Simulation summary

With rev-vdW-DF2, we obtain for CH3NHC/W(110) a shortest C-W distance (adsorbate C, surface W) of 2.06 angstrom, a shortest N-W distance (adsorbate N, surface W) of 2.30 angstrom, a d_max(C-N) within the adsorbate of 1.47 angstrom, a d_N–H of the adsorbed species of 1.02 angstrom and a d_C–H of the adsorbed species of 1.10 angstrom.